[LAK on r2SCAN geometries] amorphous 1:3:6 indium-gallium-zinc oxide, Zn atom (bonded to 4 O; to 5 O without the defect; 2.14 Å from the defect) at an O vacancy (charge +2; the missing O was bonded to 1 Ga and 3 Zn; nearest metals Ga at 2.0 Å, Zn at 2.1 Å, Zn at 2.7 Å, Zn at 2.8 Å and Ga at 3.4 Å) (remark: such values missed their lab check; a learned potential made the glass; the sign means little, as η is near 1): ⁶⁷Zn C_Q = 36.8 MHz
[DFT (r2SCAN)] amorphous 1:1:2 indium-gallium-zinc oxide, Zn atom (bonded to 5 O; 2.68 Å from the defect) at an O vacancy (charge +2; the missing O was bonded to 4 Zn; nearest metals Zn at 1.9 Å, Zn at 2.2 Å, Zn at 2.4 Å, Zn at 2.7 Å and Zn at 2.9 Å) (remark: such values missed their lab check; a learned potential made the glass): ⁶⁷Zn C_Q = 14.7 MHz, quadrupole asymmetry parameter η = 0.80